Simulation summary

Formula	Space group	Case	Method	Remark	Result	experimental value
simple cubic bismuth	-	-	optB88-vdW	-	bulk modulus 47 GPa	Bi (R-3m): bulk modulus 31.5 GPa (298 K, isothermal)
rhombohedral HfTa2Nb2C5	R-3m, #166	-	DFT-PBE	-	N(E) within ~0.2 eV of EF 0.276 states/eV per atom	-
CaMn2V2O7	Cmc21	-	PBE+U	-	average volume per atom 11.2 Å^3/atom	-
tetragonal NaLiI6O16	P-4, #81	(100)-plane biaxial strain: +1.6%	DFT-PBE	doubtful: the cells may differ in a second way, such as a distortion that only some of them made, so their differences needn't come from the stated change	theoretical Eg 3.10 eV	-